With r2SCAN, we obtain for a N-on-O substitution (N_O) in baddeleyite-type HfO2 (3-coordinate O site, mean O–Hf bond length 2.08 Å, spin-only moments 1 μB (charge 0) and 0 μB (charge -1), charge -1 in a higher-lying local minimum) (remark: one charge is never the lowest (negative U)) an offset ΔQ of the potential energy curve minima for charge states 0 and -1 of 2.71 amu^½ Å and a largest single-atom relaxation between charge states 0 and -1 of 0.13 angstrom.